Crystal & Symmetry & Case & Method & Result \\
\hline
Ag5 O6 Pb2 & No. 162 & neutral vacant Ag site (6-fold site), 26-atom cell, from the pure elements & SevenNet-0 (machine-learned potential) & formation energy 0.49 eV \\
Al2 As1 In4 N4 P1 & No. 8 & - & PBEsol & ΔH_f -0.23 eV per atom \\